r2SCAN on r2SCAN+rVV10 geometries predicts that a C atom (bonded to 3 H and Al) of intact adsorbed AlMe2(OiPr) on bare monoclinic HfO2(-111) (coverage 0.76 per nm²) has a Bader charge on C in the ground state of -0.71 e, a q<sub>Bader</sub>(C) with the core hole (hole charge included) of -1.35 e and a Bader electron gain ΔN of the adsorbate in response to core ionization (overestimates the transferred charge) of 0.11.
r2SCAN on r2SCAN+rVV10 geometries predicts that a C atom (in C2H5Zn; bonded to 2 H, C and Zn) of reacted ZnEt2 (split into C2H5Zn (on N) and C2H5 (on Si)) on clean β-Si<sub>3</sub>N<sub>4</sub>(10-10) slab (θ = 0.76 nm⁻²) (remark: other products may be lower) has a Bader charge on C in the ground state of -0.29 e, a q<sub>Bader</sub>(C) with the core hole (hole charge included) of -1.13 e and a Bader electron gain ΔN of the adsorbate in response to core ionization (overestimates the transferred charge) of 0.20.